Calculated properties

We ran crystal optics for second-harmonic generation (r2SCAN+rVV10's bands, shifted to HSE06's gap) on Zn2(BO3)(OH) in P21 (wavelength: 532) and found that its walk-off of the best phase-matched direction at 532 nm is 3.6 degrees, its birefringence at 532 nm is 0.102 and its shortest phase-matched harmonic is 252 nm.